Calculated properties

Formula & Symmetry & System & Functional & Incompressibility [GPa] \\
\hline
Ba2Cd2BiAsF2 & P21/m & 2 + 2 superlattice & PET-MAD-S 1.6 (machine-learned potential) & 41 \\